Simulation summary

[PBEsol+SOC + Landauer transport] Cl at the Σ3 [1-10] symmetric tilt grain boundary with (111) boundary plane in bcc W, solute in interstitial positions, 2.87 per nm² of boundary area (remark: the same calculation in r2SCAN missed its lab check on pure metals' clean boundaries; the solute changed the boundary's structure; the functionals differ widely on the added resistance; may not be converged; the boundary changed form in its last relaxation): solute-induced increase in specific grain boundary resistance = -0.060 fΩ m², resistance-area product = 1.38 fΩ m², R̄ = 52.3 %, Landauer conductance per unit cross-sectional area = 0.3776 ×10¹⁵ S/m²